First-principles data

According to HSEsol, SrPt2CuSi2 (space group P-3m1) has an electronic density of states near the Fermi level (within about 0.2 eV) of 0.274 states/eV per atom. At the r²SCAN level, Hf substituting for Ti in TiSiC2 (space group Pmc21) (1 in 8) shows a substitutional energy of 0.0 eV. At the r²SCAN+SOC level, Mg3Ir2RhIn3 (space group P-62m) shows a calculated bandgap of 0.0 eV. At the PET-MAD-S 1.6 (machine-learned potential) level, AlIn3SbTe3 (space group Immm) shows a θD from elastic constants of 215.1 K. At the HSE03 level, the AgZn2BO4(100) surface (space group I-42m) (4.7 Å thin film) shows an electron affinity (EA) of 4.7 eV. At the GGA-PBEsol level, Zn25Fe2Se27 (space group I-4m2) (mid pair) (remark: doubtful: the cells may differ in a second way, such as a distortion that only some of them made, so their differences needn't come from the stated change) shows a binding energy Eb of the defect pair (negative for attraction) of -0.043 eV. According to optB88-vdW, a Te substitutional on Se (TeSe) (site 2 of 3) in a sheet of Mo2SSe3 (on 1 of 18 sublattice sites) (remark: doubtful) has an electron affinity (EA) of 4.3 eV. According to r²SCAN, Mg4Ga2BiSbN8 (space group Pm) has a density of 5.325 g/cm3, an avg. NN distance rNN of 1.991 Å, a unit-cell edge length a of 5.404 Å, a b of 6.662 Å, a cell parameter along the c axis of 5.885 Å and a lattice parameter β (conventional cell) of 90.05 °. At the GGA-PBEsol level, a Ta substitutional on Sc (TaSc) (next to 8 Ag) in Sc5RhAg4 (space group P4/mmm) (on 1 of 20 sublattice sites) shows a substitutional energy of 2.1 eV. According to SCAN+rVV10, CuSiO3 (space group Pmma) (remark: not the ground state) has a maximum spin magnetic moment on a single atom of 0.719 μB. According to r²SCAN, the In3Se2(10-11) surface (space group R-3m) (10.5 Å thin film) has an avg. NN distance rNN of 2.812 Å, a slab thickness d between the centres of the outermost atoms of 9.610 Å and a minimum interatomic distance of 2.712 Å. According to vdW-DF2, a (110) slab of NbO (around 10 angstroms thick, outermost niobium swapped out for antimony) has a calculated bandgap of 0.0 eV. According to TM, a Hg substitutional on Au (HgAu) (site 2 of 5) in Au12Ag3Al (space group P4/mmm) (on 1 of 24 sublattice sites) (remark: doubtful: it includes the strain energy of another functional's geometry) has a substitutional energy of 0.6 eV. At the GGA-PBEsol level, a neutral Ir-on-Ta antisite in LaTa2Ir2 (space group I4/mmm) (25-atom cell, from the pure elements) shows a defect formation enthalpy ΔHf of 0.7 eV. According to r²SCAN, a Bi substitutional on Sn (BiSn) in niggliite (PtSn) (on 1 of 16 sublattice sites) has an electronic density of states near the Fermi level (within about 0.4 eV) of 0.370 states/eV per atom. According to r²SCAN, Cs2AgNbS4 (space group Fddd) has an E_f of -1.3 eV per atom. According to PET-OMat-S (machine-learned potential), a Ge substitutional on As (GeAs) in In4AlP3As2 (space group Cm) (on 1 of 6 sublattice sites) has a substitutional energy of 1.2 eV. According to PET-OMat-S (machine-learned potential), MgV2Se4 (space group C2/m) has an average volume per atom of 20 Å3/atom. At the r²SCAN level, the Mo2VO6(001) surface (space group P42/mnm) (4.2 Å thin film) shows an electron affinity (EA) of 4.4 eV. At the r²SCAN+D3(BJ) level, a Ga substitutional on Zn (GaZn) in Sr3ZnPtO6 (space group R-3c) (on 1 of 4 sublattice sites) shows a net spin magnetic moment per cell of 1 μB and a maximum spin magnetic moment on a single atom of 0.279 μB. At the rVV10 level, a 2D form of ZrBrCl (space group P21/m) (layer count 1) shows a cleavage energy of 0.3 J m⁻². At the HSE level, the La2Pd2Cu(100) surface (space group Immm) (4.5 Å thin film) (remark: doubtful) shows an electronic density of states near the Fermi level (within about 0.2 eV) of 0.642 states/eV per atom. At the N12-SX level, the (010) surface of CdHg2S2Se (space group Cmc21) (10.9 Å film) shows a calculated bandgap of 1.5 eV. At the LDA level, neutral antisite S on the Se sublattice (SSe) in Mo3ReS6Se2 (space group Pmm2) (24-atom host supercell, chemical potentials taken from the elemental phases) (remark: doubtful: it includes the strain energy of another functional's geometry) shows a defect formation enthalpy ΔHf of -0.9 eV.